[DFT (PBE)] HfTiN2 (P-6m2, #187): volume per atom = 10.8 Å³ per atom
[PET-OMat-S (machine-learned potential)] Sn2HfGeN4 (Cm, #8): volume per atom = 15.9 Å³ per atom
[DFT (PBE)] TiMo2 (Fmmm), -2% uniaxial strain along [010]: electronic DOS in a window of about ±0.2 eV centered on the Fermi energy = 1.084 states/eV per atom, Fermi-surface average of vF = 4.460 10⁵ m/s, energy difference ΔE with respect to the unstrained lattice = 4.066 meV per atom, uniaxial stress (tension positive) = -3.891 GPa
[DFT (PBEsol)] SnSb (Pmna, #53), (001)-plane biaxial strain: -1%: direction-averaged in-plane stress σip (positive for tension) = -0.622 GPa